Relaxed structures from a DFT study of Mn on Ga's site at the As core of the Lomer edge dislocation in GaAs (F-43m)

They can include metastable forms and reference structures, such as a clean host or a free molecule. Learned potentials proposed many of the starting structures, and made any amorphous part.

The defect in the dipole's cell (As280Ga279Mn, net moment 4 μB), relaxed in r2SCAN:
560
Lattice="19.9079 -20.1493 -2.0116 19.9108 20.1493 1.9971 0 0 16.0337" pbc="T T T"
Ga 19.954 -18.005 -0.009
As 22.05 -16.567 -0.009
As 18.08 -16.512 -0.009
Ga 24.438 -12.283 -0.01
Ga 20.449 -12.25 -0.009
Ga 16.556 -12.14 -0.008
Ga 12.63 -12.015 0.012
As 26.515 -10.882 -0.011
As 18.542 -10.752 -0.009
As 22.46 -10.811 -0.01
As 10.614 -10.702 0.005
As 14.635 -10.693 -0.003
Ga 8.632 -6.684 0
Ga 12.597 -6.683 -0.002
Ga 16.498 -6.57 -0.004
Ga 20.371 -6.475 -0.008
Ga 24.382 -6.465 -0.009
Ga 28.471 -6.373 -0.01
Ga 32.581 -6.374 -0.011
As 10.614 -5.37 -0.003
As 6.727 -5.232 -0.002
As 14.503 -5.231 -0.004
As 18.355 -5.041 -0.006
As 22.32 -5.026 -0.008
As 26.359 -4.969 -0.008
As 34.691 -4.97 -0.01
As 30.526 -4.848 -0.009
Ga 9.398 -1.243 -0.004
Ga 11.832 -1.244 -0.003
Ga 5.554 -0.827 -0.002
Ga 15.675 -0.826 -0.006
Ga 1.542 -0.745 -0.001
Ga 19.689 -0.744 -0.008
Ga 23.728 -0.697 -0.01
Ga 37.324 -0.698 -0.015
Ga 27.824 -0.61 -0.01
Ga 33.229 -0.612 -0.013
As 30.532 4.34 1.946
As 19.556 -19.404 1.996
Ga 18.326 -15.1 1.996
Ga 22.276 -15.144 1.996
As 20.354 -13.672 1.996
As 24.359 -13.737 1.995
As 16.53 -13.513 1.998
Ga 10.615 -9.351 2
Ga 18.536 -9.362 1.997
Ga 22.459 -9.366 1.995
Ga 26.503 -9.391 1.994
Ga 30.525 -9.4 1.993
Ga 14.625 -9.345 1.998
As 8.608 -8.029 2.001
As 12.621 -8.028 1.999
As 16.578 -7.942 1.998
As 20.475 -7.899 1.996
As 24.468 -7.926 1.995
As 28.513 -7.872 1.994
Ga 10.614 -4.036 2
Ga 6.844 -3.869 2.001
Ga 14.386 -3.869 1.999
Ga 18.16 -3.627 1.997
Ga 22.132 -3.594 1.996
Ga 26.226 -3.509 1.996
Ga 34.826 -3.511 1.994
Ga 30.526 -3.35 1.994
As 8.79 -2.518 2
As 12.439 -2.519 2.001
As 5.121 -2.219 2.002
As 16.109 -2.218 1.998
As 20.048 -2.149 1.997
As 24.059 -2.114 1.996
As 36.991 -2.114 1.991
As 28.227 -2.008 1.998
As 32.825 -2.009 1.996
Ga 8.184 1.906 2.001
Ga 13.046 1.906 1.999
Ga 4.057 2.095 2.002
Ga 17.175 2.095 1.997
Ga 21.188 2.144 1.995
Ga 25.131 2.208 1.992
Ga 35.925 2.208 1.986
Ga 28.808 2.731 1.987
Ga 32.249 2.726 1.984
As 10.616 3.104 2
As 6.244 3.465 2.001
As 14.988 3.464 1.999
As 19.092 3.582 1.998
As 23.063 3.637 1.996
As 26.76 3.943 1.994
As 34.295 3.941 1.99
Ga 8.602 7.718 2.001
Ga 12.631 7.718 2
Ga 16.704 7.865 1.998
Ga 20.693 7.899 1.997
Ga 24.585 8.01 1.994
Ga 28.506 8.137 2.012
As 10.617 9.245 2
As 14.626 9.267 1.999
As 18.681 9.337 1.998
As 22.599 9.397 1.994
As 26.504 9.458 1.996
Ga 24.642 13.58 1.997
Ga 16.761 13.684 2
Ga 20.77 13.673 1.998
As 18.821 15.123 1.998
As 22.785 15.108 1.997
Ga 19.954 -18.005 4.002
As 22.05 -16.567 4
As 18.08 -16.512 4.001
Ga 24.438 -12.283 3.999
Ga 20.448 -12.25 4.001
Ga 16.556 -12.14 4.003
Ga 12.631 -12.014 3.985
As 26.515 -10.882 3.998
As 18.541 -10.752 4.003
As 22.46 -10.811 3.999
As 10.614 -10.703 3.996
As 14.635 -10.693 3.999
Ga 8.632 -6.684 4.003
Ga 12.597 -6.683 4
Ga 16.498 -6.57 4
Ga 20.371 -6.475 4
Ga 24.382 -6.464 3.998
Ga 28.471 -6.372 3.998
Ga 32.58 -6.373 3.997
As 10.614 -5.37 4.003
As 6.727 -5.231 4.004
As 14.503 -5.231 4.002
As 18.355 -5.041 4
As 22.32 -5.026 4
As 26.36 -4.969 3.998
As 34.691 -4.97 3.996
As 30.526 -4.847 3.997
Ga 9.398 -1.243 4.004
Ga 11.832 -1.244 4.005
Ga 5.554 -0.826 4.006
Ga 15.675 -0.826 4.002
Ga 1.541 -0.743 4.007
Ga 19.69 -0.743 4.001
Ga 23.73 -0.693 3.999
Ga 37.322 -0.694 3.994
Ga 27.831 -0.59 3.998
Ga 33.222 -0.59 3.996
As 7.75 0.525 4.006
As 13.479 0.525 4.004
As 3.679 0.692 4.007
As 17.551 0.692 4.002
As 21.584 0.745 4.001
As 25.622 0.825 4
As 35.431 0.825 3.994
As 29.285 1.387 3.996
As 31.771 1.387 3.996
Ga 10.616 4.631 4.005
Ga 6.41 4.908 4.006
Ga 14.823 4.907 4.003
Ga 18.866 5.005 4.002
Ga 22.817 5.048 4.001
Ga 26.615 5.315 3.998
Ga 34.441 5.309 3.995
Mn 30.525 5.565 3.997
As 8.585 6.213 4.005
As 12.647 6.213 4.004
As 16.782 6.411 4.003
As 20.789 6.476 4.002
As 24.612 6.637 4
As 28.479 6.784 4
As 32.577 6.777 3.996
Ga 14.639 10.757 4.004
Ga 18.683 10.782 4.003
Ga 22.605 10.788 4
Ga 26.515 10.804 3.999
As 16.674 12.222 4.004
As 20.666 12.25 4.001
As 24.563 12.208 3.999
As 12.629 12.277 4.004
Ga 22.981 16.521 4.001
Ga 19.01 16.555 4.002
As 21.093 18 4.001
As 19.557 -19.406 6.006
Ga 18.296 -15.095 6.004
Ga 22.262 -15.143 6.004
As 20.334 -13.673 6.005
As 24.35 -13.738 6.003
As 16.482 -13.516 6.008
Ga 10.615 -9.351 5.997
Ga 18.537 -9.36 6.006
Ga 22.46 -9.365 6.003
Ga 26.503 -9.391 6.002
Ga 30.525 -9.4 6.001
Ga 14.627 -9.341 6.001
As 8.608 -8.028 6.005
As 12.622 -8.028 6.002
As 16.58 -7.939 6.003
As 20.476 -7.898 6.005
As 24.468 -7.926 6.002
As 28.513 -7.871 6.001
Ga 10.614 -4.036 6.006
Ga 6.844 -3.87 6.008
Ga 14.386 -3.87 6.006
Ga 18.16 -3.627 6.004
Ga 22.133 -3.594 6.003
Ga 26.226 -3.509 6
Ga 34.826 -3.511 5.998
Ga 30.526 -3.35 6
As 8.79 -2.518 6.008
As 12.439 -2.519 6.009
As 5.121 -2.219 6.01
As 16.109 -2.218 6.006
As 20.048 -2.149 6.005
As 24.059 -2.114 6.003
As 36.991 -2.114 5.998
As 28.227 -2.008 5.998
As 32.825 -2.009 5.996
Ga 8.184 1.906 6.01
Ga 13.046 1.905 6.008
Ga 4.057 2.094 6.012
Ga 17.175 2.094 6.007
Ga 21.187 2.143 6.007
Ga 25.13 2.208 6.008
Ga 35.925 2.208 6.002
Ga 28.807 2.731 6.005
Ga 32.249 2.727 6.008
As 10.616 3.104 6.009
As 6.244 3.465 6.01
As 14.988 3.463 6.008
As 19.091 3.581 6.007
As 23.063 3.636 6.006
As 26.76 3.944 6.002
As 34.295 3.942 6.001
As 30.531 4.34 6.047
Ga 8.602 7.718 6.01
Ga 12.631 7.718 6.009
Ga 16.704 7.865 6.008
Ga 20.693 7.899 6.006
Ga 24.585 8.01 6.005
Ga 28.504 8.139 5.985
As 10.617 9.245 6.009
As 14.626 9.266 6.008
As 18.681 9.337 6.007
As 22.599 9.397 6.006
As 26.503 9.46 6.003
Ga 24.642 13.58 6.002
Ga 16.761 13.684 6.007
Ga 20.77 13.673 6.006
As 18.821 15.123 6.006
As 22.785 15.108 6.004
Ga 19.951 -18.004 8.009
As 22.046 -16.567 8.008
As 18.076 -16.512 8.009
Ga 24.435 -12.284 8.007
Ga 20.445 -12.25 8.009
Ga 16.551 -12.14 8.011
Ga 12.638 -11.972 8.013
As 26.514 -10.882 8.006
As 18.538 -10.753 8.01
As 22.458 -10.811 8.007
As 10.615 -10.675 8.013
As 14.645 -10.674 8.012
Ga 8.632 -6.684 8.009
Ga 12.597 -6.684 8.007
Ga 16.499 -6.569 8.007
Ga 20.372 -6.475 8.008
Ga 24.382 -6.464 8.006
Ga 28.471 -6.373 8.005
Ga 32.581 -6.374 8.004
As 10.615 -5.37 8.011
As 6.727 -5.232 8.012
As 14.503 -5.232 8.01
As 18.356 -5.04 8.008
As 22.321 -5.025 8.008
As 26.36 -4.969 8.003
As 34.691 -4.97 8.002
As 30.526 -4.848 8.003
Ga 9.397 -1.245 8.013
Ga 11.832 -1.246 8.014
Ga 5.554 -0.828 8.015
Ga 15.674 -0.828 8.011
Ga 1.542 -0.745 8.017
Ga 19.688 -0.746 8.01
Ga 23.727 -0.698 8.008
Ga 37.324 -0.698 8.004
Ga 27.824 -0.61 8.005
Ga 33.229 -0.612 8.004
As 7.751 0.524 8.015
As 13.479 0.523 8.012
As 3.679 0.69 8.016
As 17.551 0.69 8.011
As 21.582 0.742 8.01
As 25.621 0.818 8.01
As 35.432 0.818 8.004
As 29.283 1.358 7.997
As 31.773 1.356 7.999
Ga 10.616 4.631 8.013
Ga 6.405 4.908 8.014
Ga 14.827 4.907 8.012
Ga 18.879 5.006 8.01
Ga 22.846 5.053 8.009
Ga 26.677 5.311 8.008
Ga 34.376 5.312 8.006
As 8.583 6.213 8.014
As 12.649 6.212 8.013
As 16.79 6.41 8.012
As 20.807 6.475 8.01
As 24.659 6.632 8.009
As 28.515 6.841 8.015
As 32.537 6.84 8.014
Ga 14.639 10.757 8.012
Ga 18.682 10.783 8.011
Ga 22.604 10.789 8.01
Ga 26.512 10.81 8.005
As 16.674 12.222 8.011
As 24.56 12.212 8.005
As 12.629 12.277 8.012
As 20.665 12.251 8.01
Ga 22.981 16.522 8.008
Ga 19.01 16.555 8.01
As 21.093 18 8.008
Ga 30.526 5.579 8.06
As 19.556 -19.406 10.013
Ga 18.294 -15.095 10.013
Ga 22.261 -15.143 10.012
As 20.332 -13.673 10.013
As 24.349 -13.738 10.011
As 16.479 -13.518 10.015
Ga 18.537 -9.36 10.014
Ga 22.46 -9.365 10.011
Ga 26.503 -9.392 10.01
Ga 30.525 -9.4 10.009
Ga 10.615 -9.334 10.017
Ga 14.633 -9.329 10.014
As 8.605 -8.02 10.018
As 12.625 -8.019 10.016
As 16.585 -7.932 10.015
As 20.476 -7.898 10.012
As 24.468 -7.925 10.01
As 28.513 -7.872 10.009
Ga 10.614 -4.04 10.017
Ga 6.845 -3.873 10.018
Ga 14.385 -3.873 10.016
Ga 18.158 -3.63 10.014
Ga 22.131 -3.595 10.012
Ga 26.223 -3.515 10.009
Ga 34.829 -3.517 10.007
Ga 30.526 -3.357 10.009
As 8.79 -2.521 10.017
As 12.439 -2.522 10.018
As 5.122 -2.221 10.02
As 16.107 -2.22 10.015
As 20.046 -2.152 10.014
As 24.058 -2.116 10.012
As 36.992 -2.117 10.008
As 28.225 -2.019 10.008
As 32.827 -2.02 10.007
Ga 8.184 1.906 10.018
Ga 13.047 1.906 10.016
Ga 4.056 2.095 10.02
Ga 17.176 2.095 10.014
Ga 21.189 2.144 10.014
Ga 25.128 2.207 10.013
Ga 35.924 2.208 10.007
Ga 28.79 2.681 10.01
Ga 32.263 2.681 10.011
As 10.616 3.104 10.017
As 6.242 3.465 10.018
As 14.989 3.464 10.016
As 19.093 3.581 10.015
As 23.065 3.636 10.014
As 26.768 3.934 10.011
As 34.284 3.935 10.008
As 30.526 4.272 10.039
Ga 8.601 7.719 10.018
Ga 12.632 7.718 10.017
Ga 16.706 7.865 10.015
Ga 20.697 7.899 10.014
Ga 24.591 8.008 10.013
Ga 28.504 8.177 10.013
As 10.617 9.244 10.017
As 14.628 9.266 10.016
As 18.683 9.336 10.015
As 22.604 9.395 10.013
As 26.496 9.475 10.014
Ga 24.641 13.582 10.01
Ga 16.761 13.684 10.015
Ga 20.77 13.674 10.014
As 18.821 15.124 10.014
As 22.784 15.109 10.012
Ga 19.952 -18.004 12.017
As 22.047 -16.567 12.016
As 18.076 -16.512 12.017
Ga 24.436 -12.283 12.015
Ga 20.445 -12.249 12.017
Ga 16.551 -12.14 12.018
Ga 12.638 -11.972 12.018
As 26.514 -10.882 12.015
As 18.538 -10.753 12.017
As 22.458 -10.811 12.015
As 10.615 -10.675 12.021
As 14.645 -10.674 12.017
Ga 8.632 -6.685 12.027
Ga 12.597 -6.684 12.024
Ga 16.498 -6.57 12.022
Ga 20.371 -6.476 12.017
Ga 24.381 -6.465 12.015
Ga 28.47 -6.375 12.014
Ga 32.581 -6.375 12.013
As 10.614 -5.37 12.024
As 6.727 -5.232 12.024
As 14.503 -5.232 12.023
As 18.355 -5.041 12.02
As 22.32 -5.026 12.016
As 26.359 -4.97 12.014
As 34.692 -4.972 12.013
As 30.525 -4.851 12.014
Ga 9.398 -1.245 12.021
Ga 11.832 -1.246 12.022
Ga 5.554 -0.828 12.023
Ga 15.675 -0.827 12.019
Ga 1.541 -0.745 12.024
Ga 19.689 -0.745 12.018
Ga 23.728 -0.697 12.016
Ga 37.323 -0.697 12.011
Ga 27.82 -0.622 12.015
Ga 33.233 -0.622 12.013
As 7.75 0.524 12.022
As 13.479 0.524 12.02
As 3.679 0.69 12.024
As 17.551 0.69 12.018
As 21.583 0.743 12.018
As 25.622 0.818 12.017
As 35.43 0.819 12.011
As 29.281 1.34 12.013
As 31.772 1.341 12.013
Ga 10.616 4.631 12.021
Ga 6.404 4.908 12.023
Ga 14.828 4.907 12.02
Ga 18.88 5.006 12.019
Ga 22.848 5.053 12.018
Ga 26.679 5.306 12.015
Ga 34.373 5.307 12.013
Ga 30.526 5.592 12.014
As 8.582 6.213 12.022
As 12.65 6.213 12.021
As 16.791 6.41 12.02
As 20.809 6.475 12.018
As 24.663 6.63 12.016
As 28.512 6.843 12.015
As 32.54 6.843 12.013
Ga 14.639 10.757 12.02
Ga 18.683 10.783 12.019
Ga 22.605 10.789 12.017
Ga 26.508 10.82 12.016
As 16.674 12.222 12.019
As 24.557 12.218 12.016
As 12.629 12.277 12.02
As 20.666 12.25 12.018
Ga 22.982 16.52 12.018
Ga 19.011 16.554 12.019
As 21.095 17.998 12.018
As 19.557 -19.406 14.021
Ga 18.296 -15.095 14.021
Ga 22.262 -15.143 14.021
As 20.334 -13.673 14.02
As 24.351 -13.738 14.019
As 16.483 -13.516 14.021
Ga 10.615 -9.351 14.037
Ga 18.537 -9.36 14.022
Ga 22.46 -9.365 14.02
Ga 26.503 -9.391 14.019
Ga 30.525 -9.4 14.018
Ga 14.626 -9.342 14.028
As 8.608 -8.028 14.032
As 12.622 -8.028 14.029
As 16.579 -7.94 14.027
As 20.476 -7.898 14.021
As 24.468 -7.925 14.02
As 28.513 -7.872 14.019
Ga 10.615 -4.036 14.028
Ga 6.845 -3.87 14.028
Ga 14.386 -3.87 14.026
Ga 18.159 -3.628 14.023
Ga 22.131 -3.595 14.021
Ga 26.223 -3.516 14.02
Ga 34.829 -3.518 14.018
Ga 30.526 -3.357 14.018
As 8.79 -2.519 14.025
As 12.439 -2.519 14.027
As 5.121 -2.219 14.028
As 16.108 -2.219 14.024
As 20.047 -2.15 14.022
As 24.058 -2.116 14.02
As 36.992 -2.117 14.015
As 28.225 -2.019 14.021
As 32.828 -2.021 14.019
Ga 8.184 1.906 14.026
Ga 13.047 1.906 14.024
Ga 4.056 2.095 14.028
Ga 17.176 2.095 14.022
Ga 21.189 2.145 14.021
Ga 25.128 2.207 14.021
Ga 35.924 2.208 14.015
Ga 28.79 2.68 14.016
Ga 32.263 2.681 14.016
As 10.616 3.104 14.025
As 6.242 3.465 14.026
As 14.989 3.464 14.024
As 19.093 3.581 14.023
As 23.065 3.636 14.022
As 26.768 3.934 14.019
As 34.284 3.935 14.017
As 30.526 4.272 13.988
Ga 8.601 7.719 14.026
Ga 12.632 7.718 14.025
Ga 16.706 7.865 14.024
Ga 20.697 7.899 14.022
Ga 24.591 8.008 14.019
Ga 28.504 8.177 14.018
As 10.617 9.245 14.025
As 14.628 9.266 14.024
As 18.683 9.337 14.023
As 22.604 9.396 14.02
As 26.496 9.474 14.019
Ga 24.642 13.581 14.023
Ga 16.762 13.682 14.024
Ga 20.77 13.673 14.022
As 18.822 15.122 14.022
As 22.785 15.109 14.023
As 7.75 0.525 16.031
As 13.479 0.525 16.029
As 3.679 0.691 16.032
As 17.551 0.691 16.026
As 21.583 0.743 16.025
As 25.621 0.818 16.024
As 35.432 0.818 16.017
As 29.282 1.357 16.029
As 31.772 1.356 16.027
Ga 10.616 4.631 16.03
Ga 6.405 4.908 16.031
Ga 14.827 4.907 16.028
Ga 18.879 5.006 16.027
Ga 22.846 5.054 16.026
Ga 26.677 5.311 16.022
Ga 34.376 5.311 16.019
Ga 30.526 5.578 15.968
As 8.583 6.213 16.03
As 12.649 6.213 16.029
As 16.79 6.41 16.028
As 20.807 6.475 16.026
As 24.659 6.633 16.023
As 28.516 6.84 16.015
As 32.537 6.84 16.012
Ga 14.639 10.757 16.029
Ga 18.682 10.783 16.028
Ga 22.604 10.789 16.024
Ga 26.512 10.809 16.028
As 16.674 12.223 16.029
As 24.56 12.211 16.027
As 12.629 12.277 16.03
As 20.665 12.251 16.026
Ga 22.981 16.521 16.027
Ga 19.011 16.553 16.027
As 21.094 17.999 16.026
